Calculated properties

Within PBEsol, CaPd2As2 (I4/mmm) is found to have a mean density of states in a window of roughly ±0.2 eV centred on EF of 0.363 states/eV per atom, a shear modulus (VRH average) of 30.59 GPa, a Hill Young's modulus EH of 83.34 GPa, a C11 of 149.5 GPa, a C12 of 56.54 GPa and a C13 of 86.26 GPa. Mg3NF3 (Pm-3m) was studied in PET-OMAD-S (machine-learned potential), where its min. optical phonon freq. at Γ (imag. as negative) equals 189.2 1/cm, its lattice thermal conductivity at room temperature, averaged over x, y and z equals 18.86 W/m-K and its Tr(κL)/3 at room temperature with zero isotopic mass variance equals 19.38 W/m-K.